Computed values

LiAg3O4 in P-43n / r2SCAN (remark: metallic, and in good metals electrons carry most of the heat) / mean sound velocity (Debye average) 1.96 km s⁻¹ / max. P-wave velocity V_P over all directions 5.30 km s⁻¹ / speed of the slowest acoustic mode in its slowest direction 1.34 km s⁻¹ / polycrystalline specific acoustic impedance ρv_L 32.6 MRayl / Cahill's glass limit of the phonon thermal conductivity at 300 K 0.80 W/(m·K)
ordered Mg0.5Hg0.5Te in R3m, rhombohedral / HSE06 / HSE06 BTE lattice thermal conductivity κ_L in the best-conducting direction at 300 K 2.79 W/(m·K)
Ca3Pd2Zn9 in Immm, orthorhombic, (123)-oriented surface / r2SCAN / γ_surf 0.96 J/m^2
CaAgPO4 in Cmcm / r2SCAN / compression modulus 103 GPa
Sr3CdO4 in Pm-3m, cubic / r2SCAN+rVV10 / calculated energy band gap 1.15 eV
Zr3AsTe3 in P21/m, monoclinic / r2SCAN+rVV10 / cell volume per atom 25.9 Å³/atom
Ba3Sc4O9 in R-3m, rhombohedral, gap: G0W0 / r2SCAN with the gap of G0W0 from r2SCAN, with independent particles / max. principal optical refractive index extrapolated to zero photon energy 2.01 / effective single-oscillator energy 9.7 eV
Ti2AlN in P63/mmc / r2SCAN / λ_ep⟨(ħω)²⟩ in r²SCAN, including any correction for spin–orbit coupling 498 meV² / ω_log (r2SCAN, with any SOC correction) 36.0 meV
BaIBr (barium bromide iodide) in Pnma, orthorhombic / TASK / excess of the minimum direct energy gap over E_g (DFT, TASK functional) 0.00 eV
chalcopyrite CuGaTe2 in I-42d / Boltzmann equation in r2SCAN / off-diagonal share of the lattice thermal conductivity at 300 K from r2SCAN Boltzmann transport 1.30 % / anisotropy factor κ_lat(max)/κ_lat(min) at T = 300 K from the BTE with the r2SCAN meta-GGA 1.00 / lattice thermal conductivity along the least conductive direction at 300 K (BTE, r2SCAN) 11.82 W/(m·K) / mean relative spectral width of the phonon modes at 300 K from Boltzmann transport theory at the r²SCAN level 1.00 % / orientation-averaged phonon thermal conductivity at 300 K from r²SCAN Boltzmann transport calculations 11.83 W/(m·K) [expt.: thermal conductivity 0.064 W/(cm K), or 6.4 W/(m K) (chalcopyrite)]
ZrMo7 in P4/mmm, (111) surface / PBEsol / vacuum work function 4.14 eV
InAlO3 in Pnma, orthorhombic / HSE06, on the structure from r2SCAN, of the electrons alone, at long wavelengths / birefringence Δn calculated with HSE06 0.028 / refractive index from the HSE06 hybrid functional 1.963
CuSbS3 in Cc, monoclinic / r2SCAN+rVV10 / net spin moment 0.00 Bohr magnetons per atom
Cr3B2 in P4/mbm, tetragonal / r2SCAN / largest local moment 1.08 μB / μ_0M 0.00 T / absolute DOS spin polarization at E_F 0.00 % / energy of the lowest non-ferromagnetic order relative to the ferromagnetic state -10 meV per magnetic atom
AcHgIn in C2/m, monoclinic / the bands' velocities (r2SCAN, with PBEsol's spin-orbit correction) / plasma energy ħω_p (r2SCAN) 2.89 eV
spinel cadmium aluminum sulfide in Fd-3m, cubic / r2SCAN / E_f -1.14 eV per atom
perovskite gadolinium orthogallate / HSE06 / calculated minimum direct band gap 5.73 eV / bandgap calculated with spin–orbit coupling (SOC) 5.71 eV
AgCuCdSiTe4 in I-4, tetragonal / r2SCAN / E_f -0.23 eV per atom
RhSbTe in P213 / strained cells' levels (r2SCAN, without spin-orbit coupling) / deformation potential constant for holes 1.7 eV
YThCo4B4 in P4/mmm / r2SCAN+DMFT at 600 K with a fixed double counting (remark: with mostly assumed scattering) / paramagnetic PF (DMFT, 600 K) 0.0 μW/(cm K²) / electronic thermal conductivity κ_e in the paramagnetic state at 600 K from DMFT 28.0 W/(m·K)
Pb7TeBr12 in R-3, rhombohedral / r2SCAN+rVV10 / rigidity modulus 4 GPa / Young's modulus E 10 GPa
hP16-tungsten triboride, start: r²SCAN / G0W0 from r2SCAN / G0W0 electron lifetime at 2 eV 11.5 fs / single-shot GW inelastic MFP of excited electrons at 2 eV 3.6 nm / hot-hole lifetime at 2 eV (G0W0) 20.7 fs / inelastic mean free path (IMFP) of 2 eV holes from G₀W₀ 9.8 nm / single-shot GW inelastic MFP of excited electrons at 5 eV 1.3 nm
Mg14AlBi in P-6m2, hexagonal / r2SCAN / compression modulus 42 GPa
YCu2Ge2 in I4/mmm, tetragonal, (104)-oriented surface / r2SCAN+rVV10 / γ_surf 1.40 J/m^2